First-principles data

compound; symmetry; case; theory; DOS within ~0.2 eV of EF [states/eV per atom]
KCuZnO2; C2/m; -; PBEsol; 0.167
NiRuCu3; Imm2; under +1.12% shear between [010] and [100]; r²SCAN+rVV10; 0.880
SrCa2Ga4; Immm; -; vdW-DF2; 0.749
NiBr3; R-3c; -; vdW-DF2; 1.180